HSE06 gives the actinium nickel rhodium oxide AcNiRhO6 (P312) a calculated energy gap of 1.61 eV.